Calculated properties

Compound  Symmetry  Method  Bulk modulus B<sub>0</sub> [GPa]
monoclinic Ca<sub>2</sub>AgNi<sub>2</sub>(AsO<sub>4</sub>)<sub>3</sub>  #15  r²SCAN+U  112
orthorhombic TaVO<sub>4</sub>  #65  r²SCAN+U  227
SrSnS2  Pm  r²SCAN+rVV10  43
hexagonal DyZnGa  #194  DFT-r2SCAN  82